Calculated properties

## orthorhombic Ba2AgAs3 (Fmmm)
r²SCAN+rVV10 results
plasma frequency: 2.39 eV
√⟨v_F²⟩: 4.68 ×10⁵ m/s
product of electrical resistivity ρ and carrier mean free path λ: 42.9 ×10⁻¹⁶ Ω m²
minimum plasma frequency: 1.24 eV
max. plasma freq.: 3.07 eV
ρλ along the most favorable axis: 28.2 ×10⁻¹⁶ Ω m²

## trigonal Rb3Ag2RhCl9 (P-3m1)
r²SCAN+rVV10 results
per-atom electron population of the occupied Cl(3p) states: 5.5
centre of gravity of the occupied Cl 3p states with respect to the Fermi energy: -2.59 eV